First-principles data

| Compound | Method | E_rel (start = 0) [eV] |
|---|---|---|
| Si: the Si(001) surface with 2 Ge, 1 Sb and 1 Si added, structure 9fc887 | r2SCAN meta-GGA | -1.74 |
| HfO2: monoclinic HfO2 with 1 Ag, 1 C, 1 O and 1 H added, in charge state +2, structure 027841 | PBEsol | -4.69 |